| Crystal | Method | Remark | Thermodynamic threshold (T = 0 K) [eV] |
|---|---|---|---|
| gas-phase EI fragmentation pathway SbH2(NCO) + e⁻ → [SbH2]⁺ + NCO + 2e⁻ | PBE0-D3(BJ)//ωB97X-D3(BJ) | not checked against measurements | 11.89 |
| gas-phase ion-pair formation e⁻ + Si(OMe)2(OtBu) → Si(OMe)(OtBu)⁺ + OCH3⁻ + e⁻ | PBE0-D3(BJ)//ωB97X-D3(BJ) | not checked against measurements | 9.48 |
| gas-phase ion-pair formation e⁻ + TiMeF2 → TiMeF⁺ + F⁻ + e⁻ | CCSD(T)//ωB97X-D3(BJ) | not checked against measurements | 10.51 |
| gas-phase ion-pair formation e⁻ + AgCl(PMe3) → Ag(PMe3)⁺ + Cl⁻ + e⁻ | B2GP-PLYP-D3(BJ)//ωB97X-D3(BJ) | not checked against measurements | 6.12 |
| the gas-phase dissociative ionization e⁻ + InMe(tBu) → In(tBu)⁺ + CH3 + 2 e⁻ | ωB97M-V//ωB97X-D3(BJ) | not checked against measurements | 7.62 |
| gas-phase dissociative ionization e⁻ + ZnMe(CH2tBu) → Zn(CH2tBu) + CH3⁺ + 2 e⁻ | B2GP-PLYP-D3(BJ)//ωB97X-D3(BJ) | not checked against measurements | 12.80 |
| gas-phase dissociative electron attachment e⁻ + MoMeCl → MoCl + CH3⁻ | CCSD(T)//ωB97X-D3(BJ) | not checked against measurements | 2.26 |
| gas-phase dissociative ionization e⁻ + AlEtCl → AlCl + C2H5⁺ + 2 e⁻ | ωB97M-V//ωB97X-D3(BJ) | not checked against measurements | 9.08 |
| electron-impact ion-pair formation from gas-phase B(CO) giving CO⁺ + B⁻ | ωB97M-V//ωB97X-D3(BJ) | not checked against measurements | 14.83 |
| ScCl3⁻ + C2H4 channel of dissociative attachment to ScCl3(C2H4) in the gas phase | CCSD(T)//ωB97X-D3(BJ) | not checked against measurements | -0.87 |
| gas-phase ion-pair formation e⁻ + Rh(OMe)3 → Rh(OMe)2⁻ (rearranged) + OCH3⁺ (rearranged) + e⁻ | r²SCAN-D4//ωB97X-D3(BJ) | not checked against measurements | 8.29 |
| gas-phase ion-pair formation e⁻ + Ti(allyl)Cl3 → Ti(allyl)Cl2⁺ + Cl⁻ + e⁻ | PBE0-D3(BJ)//ωB97X-D3(BJ) | not checked against measurements | 7.56 |